Within one-shot HSE06 on r²SCAN+rVV10 orbitals and geometries, a freestanding HfO2 membrane with (111) faces and 2 cation layers, derived from the polar oIII polymorph (Pca2_1) (polar axis c, with 4 × (O replaced by 2 F) on each face per 45 Å² cell, faces named by its polarization as cut) (remark: not checked against measurements) is found to have a bulk energy of the parent phase with respect to monoclinic P21/c bulk of 71.9 meV per cation.

a free-standing (101) film of 5 cation layers cut from tetragonal (P42/nmc) Hf0.5Zr0.5O2 (indexed on a 3.6 × 3.6 × 5.2 Å cell, Hf and Zr in alternate planes, with 3 NH3 taken up on each face per 45 Å² cell) was studied in r²SCAN on r²SCAN+rVV10 geometries (remark: not checked against measurements), where its bulk energy of the parent phase with respect to monoclinic P21/c bulk equals 114.1 meV per cation.

Within LDA on r²SCAN+rVV10 geometries, an unsupported (010) nanosheet comprising 6 cationic layers of orthorhombic Pbcn-ZrO2 (indexed on a 5.0 × 5.6 × 5.2 Å cell, bare) (remark: not checked against measurements) is found to have a bulk energy of the parent phase with respect to monoclinic P21/c bulk of 198.1 meV per cation.